Computed values

| Crystal | Symmetry | System | Method | Result |
|---|---|---|---|---|
| rhombohedral Y4SeS2 | #166 | Br-on-S substitution, 1 in 8 | BEEF-vdW | DOS within ~0.4 eV of EF 0.626 states/eV per atom |
| tetragonal Sc5GeS4 | #87 | (110)-oriented surface, 11.7 Å film | DFT (PBEsol) | DOS within ~0.2 eV of EF 0.478 states/eV per atom |
| monoclinic ordered Sn0.75Ge0.25Se | #13 | - | DFT (PBEsol) | E_form -0.39 eV per atom |
| tetragonal CaCs2I4 | #139 | (100)-oriented surface, 12.1 Å film | HSE06 hybrid DFT | E_vac − E_VBM 6.18 eV |
| tetragonal Pt8W | #139 | (001)-oriented surface, 7.8 Å film | DFT (PBEsol) | work function 5.55 eV |
| hexagonal SnTi2 | #194 | Mg-on-Ti substitution (11-fold site), 1 in 24 | r2SCAN meta-GGA | unit-cell parameter a 4.730 Å; c-axis length 5.654 Å; mean distance between the dopant and its 11 nearest neighbours 2.953 Å; lattice volume change on a per-atom basis 0.631 % |
| rhombohedral ordered ZnS0.2Se0.6Te0.2 | #160 | (11-20)-oriented surface, 6.0 Å film | DFT (PBEsol) | E_vac − E_VBM 5.60 eV |
| rhombohedral ordered Sr1.75Ca0.25RuGa | #160 | - | HSE06 hybrid DFT | E_form -0.20 eV per atom |